Calculated properties

According to r2SCAN meta-GGA, Ti4V2Al3C3 in C2/c has a DOS at E_F of 0.45 per eV per atom. At the r2SCAN meta-GGA level, Y6C3OS2 in C2/m shows a DOS at E_F of 0.014 per eV per atom.